BaNd2NiO5 (Immm), element: O, hole: whole
functional: r2SCAN+U, with a whole hole
position of the first maximum of dμ/dE in the r2SCAN+U O K-edge XAS: 530.3 eV
energy of the first peak in the r2SCAN+U O K-edge XANES: 534.5 eV
absorption cross section at the first peak of the O K edge (r2SCAN+U): 1.192 Mb
position of the most intense O K-edge XANES peak (r2SCAN+U): 534.5 eV